Simulation summary

| crystal | space group | case | method | remark | average electron effective mass [m_0] |
|---|---|---|---|---|---|
| BaNa$_{2}$S$_{2}$ | P-3m1, No. 164 | cell parameters taken from BaAg$_{2}$S$_{2}$ | PBE+D3(BJ) | doubtful: the cell isn't fully relaxed | 0.61 |
| LiBiTi$_{2}$O$_{6}$ | R3, No. 146 | +2% equibiaxial strain in (0001), other strain components zero | r2SCAN+SOC | doubtful | 1.40 |
| SnSiO$_{4}$ | I-4, No. 82 | cell parameters taken from GeSiO$_{4}$ | optB88-vdW | - | 0.49 |
| InGaAl3P5 | Imm2 | +2.4% biaxial strain in the (010) plane, other dimensions held | PBE+D4 | - | 0.38 |
| GaAlAs2 | P3m1 | - | DFT (PBEsol) | - | 0.06 |
| titanium orthosilicate (TiSiO$_{4}$) | Cmmm, No. 65 | - | DFT (LDA) | - | 0.82 |
| CdPbSe2 | R-3m | - | DFT (PBE) | - | 0.20 |
| MoSSe | Cm, No. 8 | (100)-plane biaxial strain: -1.2% | GFN1-xTB (tight binding) | - | 0.97 |